Calculated properties

We ran an independent-particle absorption spectrum (r2SCAN+rVV10, shifted to HSE06's gap) on KNaTe3 (space group Pmmn) and found that its birefringence Δn at 589 nm is 3.947, its refractive index n (λ = 589 nm) is 4.94 and its calculated absorption onset relative to the band gap is 0.75 eV.
We ran an independent-particle absorption spectrum (r2SCAN+rVV10, shifted to HSE06's gap) on In2ZrOF4 (space group Pnma) and found that its birefringence Δn at 589 nm is 0.417, its refractive index n (λ = 589 nm) is 2.18 and its calculated absorption onset relative to the band gap is 0.01 eV.
We ran an independent-particle absorption spectrum (r2SCAN+rVV10, shifted to HSE06's gap) on B$_{2}$S$_{3}$ (space group P6$_{3}$/m, #176) and found that its birefringence Δn at 589 nm is 0.767, its refractive index n (λ = 589 nm) is 2.34 and its calculated absorption onset relative to the band gap is 0.14 eV.
We ran an independent-particle absorption spectrum (r2SCAN+rVV10, shifted to HSE06's gap) on CdAlSbS (space group R3m, #160) and found that its birefringence Δn at 589 nm is 0.124, its refractive index n (λ = 589 nm) is 3.02 and its calculated absorption onset relative to the band gap is 1.01 eV.